DFT results

r2SCAN+rVV10 run on trigonal cesium lithium zirconium bromide (CsLiZrBr6) [#163] finished: highest Br NQR frequency = 50.4 MHz